Simulation summary

monocalcium gallate (space group Cmcm); HSE06 hybrid DFT; calculated energy gap: 4.33 eV